DFT results

Crystal & Space group & Method & Average volume per atom [Å3/atom] \\
\hline
tetragonal GaAl2P3 & I-4m2 & PET-MAD-S 1.6 (machine-learned potential) & 20 \\